Computed values

At the r2SCAN+SOC level, n-type carriers in monoclinic BiTa3O9 [#11] shows a thermoelectric power (TEP) at 900 K with doping of 1e+18 per cubic centimetre of -794 μV/K, a thermoelectric power (TEP) at 900 K with doping of 1e+19 per cubic centimetre of -596 μV/K, a thermoelectric power (TEP) at 900 K with doping of 1e+20 per cubic centimetre of -398 μV/K and a thermoelectric power (TEP) at 900 K with doping of 1e+21 per cubic centimetre of -203 μV/K.

At the r2SCAN level, orthorhombic Ta2Pt3S8 [#55] (for T = 600 K) shows a frequency ω at which the normalized cumulative κ_L of 100 nm grains reaches 50% of 68 1/cm and a frequency ω at which the normalized cumulative κ_L of 100 nm grains reaches 90% of 144 1/cm.